[DFT (r2SCAN)] stannite-type Cu2CdSnSe4, palladium on the tin site (PdSn), 1 in 4: lattice parameter a = 5.842 Å, c-axis lattice parameter = 11.30 Å, mean distance between the dopant and its 4 nearest neighbours = 2.456 Å, ΔV_atom/V_atom = -1.848 %
[DFT (r2SCAN)] La3YSb3Bi (Immm): E_form = -1.4 eV atom⁻¹
[DFT-PBEsol] Ga5Al2Sb7 (I-4m2), Sn substituting for Sb (site 4 of 4), 7.14% Sn: computed largest energy gap near the Fermi level = 0.206 eV, computed E_gap (HOMO-LUMO) = 0.000 eV
[DFT-PBEsol] DyCoIn5 (P4/mmm), tin on the indium site (SnIn) (12-fold site), 1 in 20: D(E) averaged from about 0.4 eV below to about 0.4 eV above E_F = 1.015 states/eV per atom, near-E_F spin polarization = -60.20 %, largest atomic spin magnetic moment = 4.637 Bohr magnetons
[rVV10] In3Ga5Se4S4 (P1), phosphorus on the sulfur site (PS) (site 2 of 4), 1 in 8: substitutional energy = 1.6 eV
[PET-OMat-S (machine-learned potential)] MoGe5N8 (Pmma), close pair: defect–defect interaction energy (negative if attractive) = -1.351 eV
[DFT (r2SCAN)] Ta2Co3Au2 (R-3m): computed bandgap = 0.0 eV
[SOGGA] ilmenite LiNbO3, gadolinium on the niobium site (GdNb), 1 in 8 (remark: doubtful: it includes the strain energy of another functional's geometry): substitutional energy = 3.1 eV